Mg3Ir2PdIn3 in P-62m, #189 / r²SCAN / density of states within about 0.2 eV of the Fermi level 0.355 states/eV per atom
PtAu5 in Cmmm, (010) surface, 17.9 Å film / HSE03 / calculated band gap 0.00 eV